Simulation summary

Within rev-vdW-DF2//r²SCAN+rVV10, the reaction Ru(chd)(CO)3 → C9H7O3Ru* + H* (by C-H scission; Ru(chd)(CO)3 = tricarbonyl(1,3-cyclohexadiene)ruthenium) at a full inhibitor layer of butylphosphonic acid (bound by BuPO3H2 → PC4H10O3* + ½ H2; 5.7 per nm²) on clean ruthenium (0001) surface (1.57 nm² surface unit cell) (remark: not checked against measurements; a surface atom is drawn up, over an unknown barrier; from a constrained structure, not a true saddle; the reference layer relaxed to a lower form) is found to have a transition-state energy relative to the separated reactants of 6.30 eV, a barrier height measured from the adsorbed state of 6.71 eV and a transition-state destabilization by the inhibitor (positive if raised), inhibited minus uninhibited surface at their respective best sites of 8.70 eV. An O atom (bonded to 2 In and 1 Zn; 3.64 Å from the defect) at interstitial H (charge +1; as a hydroxyl; nearest metals Ga at 2.3 Å, Zn at 2.5 Å, In at 2.6 Å, Ga at 2.8 Å and Zn at 3.4 Å) in amorphous InGaZnO4 of low density (5.24 g/cm³) was studied in HSE06 on r²SCAN geometries (remark: such values missed their lab check; a learned potential made the glass; includes a lasting rearrangement of the glass), where its ¹⁷O quadrupolar coupling constant C_Q equals 4.36 MHz. the reaction SiClF3* → SiF3* + Cl* on Si-terminated C49-TiSi2(021) (axes a < c < b) was studied in optB88-vdW//rev-vdW-DF2 (remark: not checked against measurements), where its surface reaction energy ΔE, each adsorbate in its own cell equals -1.03 eV. the isolated neutral As–Te diatomic system (lowest electronic state found, relative to the separated-atom limit) was studied in scalar-relativistic LDA (remark: not checked against measurements), where its interatomic potential energy U(r) at r = 0.3 Å equals 10182.6 eV, its interatomic potential energy U(r) at r = 0.35 Å equals 6894.0 eV, its interatomic potential energy U(r) at r = 0.45 Å equals 3416.5 eV, its interatomic potential energy U(r) at r = 0.5 Å equals 2463.5 eV, its interatomic potential energy U(r) at r = 0.6 Å equals 1386.8 eV and its interatomic potential energy U(r) at r = 0.7 Å equals 831.0 eV. An ordered monolayer of the phosphonic acid C6H7O3P (R-PO(OH)2 → RPO3* + H2, R = phenyl) on bare Co(0001) substrate (coverage 3.17 molecules nm⁻², 1 per surface cell) was studied in BEEF-vdW on rev-vdW-DF2 geometries (remark: not checked against measurements), where its ΔE_rxn per molecule (vs uncoated surface + gas, negative if favourable) equals -1.04 eV and its substrate work function before coating equals 5.14 eV. wurtzite ZnO with Mg on 16.7% of the cation sites ((0001) film at -3% biaxial strain, one quasi-random Zn40Mg8O48 cell, single domain) was studied in LDA (remark: not checked against measurements), where its elastic constant C11 equals 223 GPa, its elastic constant C12 equals 145 GPa, its elastic constant C13 equals 133 GPa, its elastic constant C33 equals 293 GPa and its elastic constant C44 equals 32 GPa. the intermediate in the aqueous oxidation of the Si-Si bond of SiF3-Si(SiH3)3 (a cluster model of silicon) by H2O2 (3 further explicit waters, etchant at 1 mol/L, multistep oxidation; at this point: adduct) was studied in ωB97M-V/SMD//B3LYP-D4, where its Si–Si(leaving group) Wiberg bond index equals 0.83, its IAO atomic charge at the Si centre equals 1.69 e, its leaving Si atom charge (IAO) equals -0.28 e and its Si-O WBO (newly formed bond) equals 0.52. Within optB88-vdW on rev-vdW-DF2 geometries, an ordered monolayer of the aminosilane C14H16F17NSi (O-H* + R-SiMe2(NMe2) → O-SiMe2R* + HNMe2, R = 1H,1H,2H,2H-perfluorodecyl) on hydroxylated α-Al2O3(0001), with 15.3 bridging OH per nm² (3.41 molecules per nm², 2 per cell) (remark: not checked against measurements) is found to have a ΔE_rxn per molecule (vs uncoated surface + gas, negative if favourable) of 0.35 eV. Within transition-state theory on PBE0-D3(BJ), the gas-phase reaction Zn(OiPr)2 → ZnH(OiPr) + Me2CO (remark: not checked against measurements) is found to have a log10 of the HPL rate constant k∞ in s⁻¹ at 200 °C of -2.0, a log10 of the HPL rate constant k∞ in s⁻¹ at 300 °C of 0.6 and a log10 of the HPL rate constant k∞ in s⁻¹ at 400 °C of 2.5. The (N_Si–Sn_Si) defect complex in Si (trigonal C_3v center, charge q = 0) was studied in HSE06 at r²SCAN's lattice, where its mean N–Si distance over 3 neighbors of the defect N atom in a 64-site cell with one k-point equals 1.884 Å. Within ωB97M-V//r²SCAN+rVV10, the reaction O-[C4H12NSi]* + Hf(OiPr)4 → O-Hf(OiPr)3* + [C4H12NSi]OiPr (Hf(OiPr)4 = tetraisopropoxohafnium) at a full inhibitor layer of bis(dimethylamino)dimethylsilane (bound by SiMe2(NMe2)2 + H* → SiC4H12N* + C2H7N; 2.1 per nm²), less one molecule per cell, on amorphous SiO2 with 4.1 OH per nm² (1.45 nm² cell) (remark: not checked against measurements; an unconfirmed saddle; one patch of a glass that a learned potential made; the reference layer relaxed to a lower form; the slab has a lower form) is found to have a transition-state energy relative to the separated reactants of 0.15 eV. Within r²SCAN+rVV10, wurtzite AlN with Ca on 18.8% of the cation sites and compensating vacancies on 6.25% of the N sites (stress-free, one quasi-random Al39Ca9N45 cell) (remark: this method missed its lab check) is found to have an in-plane optical dielectric constant (perpendicular to c) of 4.73 and an electronic dielectric constant along [0001] of 4.93. Within rev-vdW-DF2//r²SCAN+rVV10, the removal of one surface atom as Ni(g) on initially bare NiAl(110), after adsorbing 13.0 I per nm² (0.92 nm² cell) (remark: not checked against measurements; a rebuilt layer, which a real surface needn't reach; an upper bound) is found to have a removal energy at the easiest site found, with any ligands taken from the surface of 3.71 eV. Within GGA-PBEsol, (V, N) co-doped rutile TiO2 with 1 V replacing Ti and 1 N replacing O in 8 formula units (space group Cm, lowest-energy configuration sampled, fully relaxed at zero pressure) (remark: not checked against measurements) is found to have a lowest Γ-point optical phonon frequency (24-atom cell, no LO-TO splitting) of 62 cm-1 and a frequency of the highest zone-center optical mode (24 atoms per cell, no LO/TO splitting) of 959 cm-1. interstitial H near the a-Al2O3/a-InGa3Zn2O8 interface (4.0 Å inside a-InGa3Zn2O8 from interface 1, coordinated by 1 O (q = +1) or by 1 Ga and 1 Zn (q = -1), EF = EV of a-InGa3Zn2O8, H2 molecule reference) was studied in r²SCAN (remark: one site in one model; includes a wider rearrangement of the stack; not checked against measurements), where its formation energy, charge state -1 equals 2.69 eV. An O atom (bonded to 2 In and 1 Ga; 3.55 Å from the defect) at interstitial H (charge -1; as a hydroxyl; nearest metals Zn at 2.5 Å, In at 2.6 Å, In at 2.6 Å, Zn at 2.9 Å and Ga at 3.0 Å) in a-InGaZnO (In:Ga:Zn = 2:2:1) was studied in r²SCAN (remark: such values missed their lab check; a learned potential made the glass; metals trap two of the electrons, and in HSE06 such forms are almost never as stable as charge +1; includes a lasting rearrangement of the glass), where its ¹⁷O quadrupolar coupling constant C_Q equals 4.92 MHz and its EFG tensor asymmetry equals 0.83. the SiCl4 + bare wurtzite ZnO(10-10) system (coverage 0.75 per nm², reacted: split into SiCl3 (on O and Zn) and Cl (on Zn), 1 Si-Cl bond opened) was studied in r²SCAN+rVV10 (remark: not checked against measurements; other products may be lower), where its ΔE_ads, reactive, from the gas phase (exothermic < 0) equals -2.75 eV. Within scalar-relativistic r²SCAN, the isolated neutral P–Te diatomic system (for the lowest-energy unrestricted determinant found) is found to have a ⟨S²⟩(R = 1.2 Å) of 0.76, a ⟨S²⟩(R = 1.3 Å) of 0.76, a ⟨S²⟩(R = 1.4 Å) of 0.76, a ⟨S²⟩(R = 1.5 Å) of 0.76, a ⟨S²⟩(R = 1.6 Å) of 0.76 and a ⟨S²⟩(R = 1.8 Å) of 0.76. Within r²SCAN+rVV10, the reaction O-H* + O-Hf(NEtMe)3* → (O)2Hf(NEtMe)2* + HNEtMe (later ligand exchange; following O-H* + Hf(NEtMe)4 → O-Hf(NEtMe)3* + HNEtMe; the grafted Hf is bonded to two O and one OH of the surface) on monoclinic HfO2(001) ALD starting surface with 7.6 bridging hydroxyls (OH) per nm² (surface cell area 1.06 nm²) is found to have a q_Bader of the reacting O atom at the TS of -1.35 e, a q_Bader of the reacting H atom at the TS of 0.59 e, a q_Bader of the reacting Hf atom at the TS of 2.59 e and a q_Bader of the reacting N atom at the TS of -1.25 e. Within GGA-PBEsol, Y–Sc co-doped polar o-phase Hf0.5Zr0.5O2 (Pca2_1) with Y on 3.12% and Sc on 3.12% of cation sites, compensated by vacancies on 1.56% of O sites (fully relaxed, single Hf15Zr15YScO63 SQS) (remark: not checked against measurements) is found to have a Hill bulk modulus, BH of 210 GPa and a GH of 101 GPa. Within r²SCAN+rVV10, vacancy-compensated In-doped Hf0.5Zr0.5O2 (monoclinic, P21/c) with 18.8% In on cation sites and 4.69% vacancies on O sites (fully relaxed, single Hf13Zr13In6O61 SQS) is found to have a density ρ of 7.657 g/cm3 and an effective infrared-active mode frequency of 342 cm-1. A Zn atom (neighbours O at 1.90, 1.97, 1.99 and 2.20 Å; nearest metal Zn at 2.91 Å; 2.77 Å from the defect) at an O vacancy (charge +2; the missing O was bonded to 2 In and 1 Zn; nearest metals In at 2.0 Å, In at 2.1 Å, Zn at 2.8 Å, Zn at 3.3 Å and Zn at 3.5 Å) in In-Zn-O in the amorphous phase (In:Zn at. ratio 1:1) was studied in HSE06 on r²SCAN geometries (remark: such values missed their lab check; a learned potential made the glass), where its QCC C_Q for Zn-67 equals 19.8 MHz and its EFG tensor asymmetry equals 0.55. Vac_Zr in HfO4Zr in No. 7 (M_tot = 1 μ_B at q = -3, M_tot = 0 μ_B at q = -4, metastable state at q = -4) was studied in HISS (remark: one charge is never the lowest (negative U); the host also self-traps holes; from an extrapolated curve; such barriers missed their lab check, and real ones can be far lower), where its Eb,p (classical, CC diagram, q = -4 before capture) equals 0.10 eV. Mo_Si in 4H-CSi in No. 186 (most stable geometry for each charge state) was studied in HSE06 (remark: its two charges lie on unlike sites or axes; not checked against measurements), where its (+1/+2) CTL above the VBM equals 0.53 eV, its ∂(ε(+2/+1) − E_VBM)/∂P equals 5 meV/GPa and its d[EC − ε(+2/+1)]/dP equals -3 meV/GPa. (Mg, O)-codoped zb-Al0.75Sc0.25N (Mg on 4.17% of cation sites, O on 4.17% of anion sites) (fully relaxed, single Al34Sc12Mg2N46O2 SQS) was studied in HSE06 on r²SCAN+rVV10 geometries (remark: not checked against measurements), where its ΔEv relative to wurtzite (anion alignment) equals -0.22 eV and its ΔEc relative to wurtzite (anion-aligned) equals -0.80 eV. The reaction N-H* + RuCpEt(CO)2 → N-Ru(C5H5)(CO)2* + C2H6 (RuCpEt(CO)2 = dicarbonyl(cyclopentadienyl)(ethyl)ruthenium) on amorphous Si3N4 with 4.3 NH2 and 4.3 NH per nm² (1.16 nm² cell, gas at 10 Pa) was studied in transition-state theory on ωB97M-V//r²SCAN+rVV10 (remark: r2SCAN+rVV10 missed its lab check on sticking probabilities; its edge-sharing tetrahedra may be unusually reactive; one patch of a glass that a learned potential made; the slab has a lower form; with estimated vibrations), where its log10 of the net rate per site in s⁻¹ at 150 °C, for this reaction in the absence of competing ones equals -24.0, its log10 of the net rate per site in s⁻¹ at 250 °C, for this reaction in the absence of competing ones equals -19.9, its log10 of the net rate per site in s⁻¹ at 350 °C, for this reaction in the absence of competing ones equals -17.1 and its log10 of the net rate per site in s⁻¹ at 450 °C, for this reaction in the absence of competing ones equals -15.1. the reaction Al(N(CH3)3)* → Al* + N(CH3)3* on Al-terminated γ-TiAl(110) was studied in optB88-vdW//rev-vdW-DF2 (remark: this method puts whole depositions too far uphill), where its surface reaction energy ΔE, each adsorbate in its own cell equals 0.23 eV. Within r²SCAN+rVV10, a freestanding anatase-phase (I41/amd) TiO2 nanosheet with (101) faces and 4 cation layers (2×1 surface unit cell, area 39 Å², HF adsorbed on both sides, 4 on each) (remark: not checked against measurements; some molecules are loosely bound and turn easily; sensitive to the arrangement of H) is found to have an effective co-ordination number of cation layer 1, counting inwards from the face whose vacuum level is higher of 5.8, an effective co-ordination number of cation layer 2, counting inwards from the face whose vacuum level is higher of 5.9, an effective co-ordination number of cation layer 3, counting inwards from the face whose vacuum level is higher of 6.0 and an effective co-ordination number of cation layer 4, counting inwards from the face whose vacuum level is higher of 5.8. Within HSE06 on r²SCAN geometries, an O atom (bonded to 1 In and 2 Ga; to 1 In and 3 Ga without the defect; 2.79 Å from the defect) at an O vacancy (charge 0; the missing O was bonded to 2 In and 2 Ga; nearest metals Ga at 1.8 Å, In at 1.8 Å, Ga at 2.2 Å, In at 2.8 Å and Ga at 3.5 Å) in In-Ga-O in the amorphous phase (In:Ga at. ratio 1:2) (remark: such values missed their lab check; a learned potential made the glass; includes a lasting rearrangement of the glass) is found to have a ¹⁷O quadrupolar coupling constant C_Q of -2.66 MHz. Within RPBE on r²SCAN+rVV10 geometries, single Zr adatom on suspended monolayer 1H (trigonal prismatic) MoS2 with one Mo site occupied by Nb (remark: the same calculation in r2SCAN+rVV10 missed its lab check) is found to have an ETS − E_free atom for penetration through the sheet of -0.27 eV and an energy difference between the penetration transition state and an adatom on the pristine sheet, positive if the transition state is higher of 2.26 eV. The reaction Mg(C2H5)* + Cl* → Mg vacancy + MgCl(C2H5)(g) at a top Mg atom (originally bonded to 5 Cl) on MgCl2 (10-14) (surface unit cell of 1.56 nm²) was studied in rev-vdW-DF2//r²SCAN+rVV10 (remark: not checked against measurements), where its desorption energy (E_des) of the etch product equals 2.52 eV. the gas-phase reaction Te(iPr)Cl → TeCl + iPr was studied in ωB97M-V//PBE0-D3(BJ) (remark: spin-orbit coupling is treated only roughly), where its reaction enthalpy for bond cleavage at 298 K equals 202.5 kJ/mol, its Gibbs free energy change of the reaction at 298 K and 1 bar equals 153 kJ/mol, its Gibbs free energy change of the reaction at 500 K and 1 bar equals 118 kJ/mol and its Gibbs free energy change of the reaction at 700 K and 1 bar equals 84 kJ/mol.